DFT results

PBEsol gives the (101) surface of tetragonal Co2RhSc3 (P4/mmm) (8.9-Å-thick slab) a γ_surf of 2.3 J/m2.
PBEsol predicts that Eu2CuAu3Ge4 (C222) has a formation enthalpy of -0.6 eV per atom.
r2SCAN+rVV10 gives the (110) surface of CoPtNi3Al3 (P4mm) (8.0 Å film) a workfunction of 5.0 eV.
HISS gives the (100) surface of tetragonal SnNbY (P4/nmm) (6.2-Å-thick slab) (remark: doubtful: it includes the strain energy of another functional's geometry) a γ_surf of 1.7 J/m2.
SevenNet-l3i5 (machine-learned potential) gives the neutral Ga_{P} defect (next to 2 Al, 1 Ga and 1 Sc) in orthorhombic Al3Ga2Sc3P8 (Cmm2) (32-atom simulation cell, with respect to the elemental phases) a defect formation enthalpy ΔHf of 2.0 eV.
r²SCAN gives the (100) surface of perovskite InBiO3 (Pna2_1) (6.0-Å-thick slab) an electron affinity (EA) of 3.3 eV.
TM predicts that monoclinic GaAl3Mg4S10 (Cm) (remark: doubtful: it includes the strain energy of another functional's geometry) has a Mg2Ga2S5–Mg2Al2S5 mixing energy (P-3m1 endmembers as reference) of 0.017 meV/atom.
PET-OMat-S (machine-learned potential) predicts that the (110) surface of cubic GaRhRuZr (F-43m) (4.4-Å-thick slab) has a γ_surf of 1.7 J/m2.
GAM predicts that the (10-10) surface of rhombohedral Ni4Sc3Y (R-3m) (6.4-Å-thick slab) has a workfunction of 3.1 eV.
SevenNet-0 (machine-learned potential) predicts that tetragonal RuCs2F2I4 (I4/mmm) (remark: doubtful: it relaxed to a cell whose proportions differ from the given one's by over 8%) has a formation enthalpy of -1.3 eV per atom.
PBEsol predicts that the neutral Sr_{i} defect in tetragonal In7Sr2Ge (P-4m2) (30-atom simulation cell, with respect to the elemental phases) has a defect formation enthalpy ΔHf of 2.3 eV.
r2SCAN+D3(BJ) gives the La_{Hf} defect (site 1 of 2) in trigonal SnHfS4 (P3m1) (1/6 substitution) a ΔE_sub of 0.8 eV.
r2SCAN+D3(BJ)-ATM gives the Sc_{Ti} defect (site 2 of 2) in monoclinic Ti4LaCa3O12 (Pm) (1/8 substitution) a mean density of states in a window of roughly ±0.4 eV centred on EF of 0.148 states/eV per atom.
PBEsol predicts that Cd substituting for Al in LiHfPtAl (F-43m) (1 in 8) has a ΔE_sub of 1.5 eV.
r²SCAN gives monoclinic In2Ti2N (C2/m) a cell volume per atom of 16 Å^3/atom.
PBEsol gives tetragonal CuRuSr2O6 (I4/m) a bulk elastic modulus of 135 GPa.
PET-OMat-S (machine-learned potential) predicts that the N_{C} defect in GaTi2C MAX phase (P6_3/mmc) (1/8 substitution) has a ΔE_sub of -1.9 eV.
r2SCAN+rVV10 predicts that the (110) surface of half-Heusler TiNiGe (F-43m) (9.9 Å film) has an electron affinity (EA) of 4.2 eV.
r2SCAN+rVV10 gives the neutral V_{K} defect in monoclinic RuK2Br6 (C2/m) (36-atom simulation cell, with respect to the elemental phases) (remark: doubtful: it includes the strain energy of another functional's geometry) a defect formation enthalpy ΔHf of 4.5 eV.
r²SCAN gives the (010) surface of orthorhombic Al5Rh6Hf (Cmmm) (6.3-Å-thick slab) (remark: doubtful) a mean density of states in a window of roughly ±0.2 eV centred on EF of 0.686 states/eV per atom.
MACE-MPA-0 (machine-learned potential) predicts that monoclinic Cd3LiCsO4 (Cm) (remark: without LO-TO splitting) has a top zone-centre optical mode of 468 1/cm.
HSE06 predicts that orthorhombic Ge3Sn2Pb3 (Fmm2) has a calculated band-gap energy of 0.0 eV.
PBEsol predicts that Li6AsP (Amm2) has a cell volume per atom of 15 Å^3/atom.
HSE06 predicts that BaScP (P4/nmm) (remark: doubtful: it includes the strain energy of another functional's geometry) has a formation enthalpy of -1.1 eV per atom.